Calculated properties

La$_3$Sn$_5$ in Cmcm (r2SCAN structure, axes b < a < c) was studied in PBEsol, where its ballistic conductance per area (across the (001) plane) equals 0.321 ×10¹⁵ S/m², its ballistic conductance per area (across the (100) plane) equals 0.253 ×10¹⁵ S/m², its ballistic conductance per area (across the (010) plane) equals 0.257 ×10¹⁵ S/m², its ballistic conductance per area (across the (110) plane) equals 0.259 ×10¹⁵ S/m², its ballistic conductance per area (across the (101) plane) equals 0.298 ×10¹⁵ S/m² and its ballistic conductance per area (across the (011) plane) equals 0.290 ×10¹⁵ S/m².
Within r²SCAN+rVV10, the etch reaction LaF3(s) + 2 N2H4(g) → LaF3(N2H4)2(g) of solid LaF$_3$ in P-3c1 is found to have an overall reaction energy per atom removed of 2.44 eV.
Within PBEsol, diffusion of the Si vacancy along the (113) twin boundary in C54 TiSi2 (with a the shortest axis and c the longest) (remark: not checked against measurements) is found to have a migration barrier (along [1-10]) of 0.32 eV, a migration barrier (in the plane, perpendicular to [1-10]) of 0.89 eV, a migration barrier in the easiest direction minus the bulk's of -0.16 eV and a migration barrier in the easiest direction minus the bulk's, plus the segregation energy of -2.06 eV.
Within HSE06 ΔSCF on r²SCAN geometries, the complex formed by C replacing O and Sn replacing Hf in monoclinic hafnia in P2$_1$/c (charge -2, on the O site with 4 Hf at 2.14 to 2.25 Å, atom: Sn with 1 C at 2.05 Å and 5 O at 2.07 to 2.34 Å, part of the defect) (remark: such values missed their lab check, which had only other elements) is found to have a core-level Sn 3d binding-energy shift (relative to Sn on Hf's site at charge 0) of -1.37 eV.
Within ωB97X-D3(BJ), the transition structure for forming WOF$_3$ and CH$_3$F from WOF$_4$ and CH$_3$ by gas-phase abstraction (doublet path) is found to have a W-F distance (breaking bond) of 1.94 Å, a W-F Mayer bond order (breaking bond) of 0.69, a C-F distance (forming bond) of 1.92 Å and a C-F Mayer bond order (forming bond) of 0.26.
Within PBE0-D3(BJ)/SMD//B3LYP-D4 with no outer waters, the aqueous conversion of [Cu(NH2OH)(OH)(H2O)3]⁺ (square pyramidal, doublet, ligand bound by 1 amine N, protonated at O on N) to [Cu(NH2OH)(OH)(H2O)4]⁺ (octahedral, doublet, ligand bound by 1 amine N, protonated at O on N) (balanced by liquid water; ligand, in any protonation state: hydroxylamine) (remark: not checked against measurements) is found to have a standard Gibbs energy change at 25 °C of 4.3 kJ/mol.
the Σ59 (553)[1-10] symmetric tilt grain boundary in fcc Cu was studied in RPBE (remark: not checked against measurements), where its work of separation equals 1.78 J/m².
Within ωB97X-D3(BJ), gaseous BrNO (name: nitrosyl bromide) is found to have a zero-point energy of 0.175 eV.
The reaction [C6H6N]* + MoOF4 → F* + [C6H6N]MoOF3 at a full inhibitor layer of aniline (bound by aniline + OH* → C6H6N* + H2O; 4.5 per nm²), less one molecule per cell, on amorphous Al2O3 with 7.2 OH per nm² (1.11 nm² cell) was studied in rev-vdW-DF2//r²SCAN+rVV10 (remark: not checked against measurements; one patch of a glass that a learned potential made; the slab has a lower form), where its reaction energy (from the separated reactants to the separated products) equals -0.29 eV.
Within LDA on r²SCAN+rVV10 geometries, an La_Hf–V_O pair at the 180° domain wall lying in the (100) plane of the polar o-phase (Pca2₁) of HfO$_2$ (with the tetragonal pattern kept and the polar layers in register, charge +1, defect at (0.5, 0, 0.5) and (0.25, -0.25, 0.25) of the non-polar parent's cell, 3-fold O site, one defect per 51 Å² of wall) (remark: not checked against measurements; the defect changes its form as the wall passes; uncorrected for its images' field, which can attract the wall) is found to have a size of its energy difference between the two domains of 0.871 eV.
The reaction SiHCl(g) + H* → SiH2Cl* (insertion in a surface bond) at a surface Si atom at a step's edge on vicinal 4H-SiC(000$\bar{1}$) surface with bilayer steps and H termination (2.62 nm² cell) was studied in transition-state theory on r²SCAN+rVV10 (remark: not checked against measurements), where its log10 of the rate of crossing the barrier in s⁻¹ (from the gas at 1 Torr, per free site, 1100 °C) equals 3.4, its log10 of the rate of crossing the barrier in s⁻¹ (from the gas at 1 Torr, per free site, 1350 °C) equals 3.3, its log10 of the rate of crossing the barrier in s⁻¹ (from the gas at 1 Torr, per free site, 1600 °C) equals 3.2, its log10 of the rate constant of crossing the barrier in s⁻¹ (from the adsorbed state, 1100 °C) equals 10.8, its log10 of the rate constant of crossing the barrier in s⁻¹ (from the adsorbed state, 1350 °C) equals 11.1 and its log10 of the rate constant of crossing the barrier in s⁻¹ (from the adsorbed state, 1600 °C) equals 11.2.
Within r²SCAN with semicore states, a Ga atom (bonded to 4 O at 1.78 to 1.86 Å) in low-density amorphous structure of InGaZnO$_4$ at 4.75 grams per cubic centimetre (defect-free, quenched sample 1) (remark: such values missed their lab check; a learned potential made the glass; the sign means little, as η is near 1) is found to have a quadrupole coupling C_Q of ⁷¹Ga of -14.5 MHz.